DFT results

HSE06 predicts that Mg2Sr2BaAs4 in No. 12 has a formation energy of -1.10 eV atom⁻¹.

PET-OMAD-S (machine-learned potential) gives ordered CdGe0.5Si0.5P2 in No. 82 a formation energy of -0.15 eV atom⁻¹.

LAK predicts that AlCsH2 in No. 63 (remark: doubtful: it includes the strain energy of another functional's geometry) has a formation energy of -0.30 eV atom⁻¹.

PBEsol gives BaSb in No. 187 a formation energy of -0.97 eV atom⁻¹.

MACE-MPA-0 (machine-learned potential) gives Sr4MgAg in P4/mmm a formation energy of -0.11 eV atom⁻¹.

SOGGA gives Cd7S4Se3 in No. 44 a formation energy of -0.55 eV atom⁻¹.

vdW-DF-cx predicts that Mg4CsPAs2 in No. 123 has a formation energy of -0.73 eV atom⁻¹.

HSE06 gives MoPt2Cu in Pmmm a formation energy of -0.24 eV atom⁻¹.

vdW-DF2 gives Co6TaHfSc4 in No. 139 (remark: doubtful: it includes the strain energy of another functional's geometry) a formation energy of -0.43 eV atom⁻¹.

rVV10 predicts that SbSeS in No. 8 has a formation energy of -0.24 eV atom⁻¹.

r2SCAN predicts that InZnCsCl6 in No. 149 has a formation energy of -1.61 eV atom⁻¹.

AM05 gives ordered BeTe0.25Se0.75 in No. 38 (remark: doubtful: it includes the strain energy of another functional's geometry) a formation energy of -0.57 eV atom⁻¹.

HSE06 predicts that Au2Hf in No. 139 (remark: doubtful: it includes the strain energy of another functional's geometry) has a formation energy of -0.57 eV atom⁻¹.

PBEsol predicts that AlScSr2O6 in No. 225 has a formation energy of -2.83 eV atom⁻¹.

PBEsol gives Zn3Ca2Se4Te in No. 44 a formation energy of -0.97 eV atom⁻¹.

HSE06 gives GaZnCoCu in No. 216 a formation energy of -0.19 eV atom⁻¹.

TM gives ordered HgS0.4Se0.4Te0.2 in No. 160 a formation energy of -0.09 eV atom⁻¹.

LDA gives VW in Fd-3m a formation energy of -0.09 eV atom⁻¹.

BEEF-vdW predicts that AlNi4Sc in No. 65 has a formation energy of -0.48 eV atom⁻¹.

LDA gives Lu3LaTe4F4 in No. 44 (remark: doubtful: it includes the strain energy of another functional's geometry) a formation energy of -2.60 eV atom⁻¹.

r2SCAN+SOC predicts that AuCd5Pd2 in No. 65 has a formation energy of -0.28 eV atom⁻¹.

LDA gives Zn2HgS3 in No. 44 a formation energy of -0.69 eV atom⁻¹.

r2SCAN predicts that MgTi3C in Pm-3m has a formation energy of -0.42 eV atom⁻¹.

HSE06 gives Ba2AlTe4 in P21/m a formation energy of -1.38 eV atom⁻¹.

r2SCAN gives Ba3Hf2TiP6 in C2/m a formation energy of -1.24 eV atom⁻¹.

r2SCAN gives AgZr2 in No. 71 a formation energy of -0.11 eV atom⁻¹.

SevenNet-0 (machine-learned potential) gives PtIr5 in No. 65 a formation energy of 0.03 eV atom⁻¹.

LDA gives ordered PbSe0.6Te0.4 in No. 12 (remark: doubtful: it includes the strain energy of another functional's geometry) a formation energy of -0.48 eV atom⁻¹.

LDA predicts that InHBrI in No. 160 has a formation energy of -0.48 eV atom⁻¹.

PET-OMat-S (machine-learned potential) gives Zn3AgZr4 in No. 123 a formation energy of -0.22 eV atom⁻¹.

PBEsol predicts that La2Ba2O2Se2S in No. 12 has a formation energy of -2.55 eV atom⁻¹.

AM05 gives Ba4O3 in No. 215 a formation energy of -2.23 eV atom⁻¹.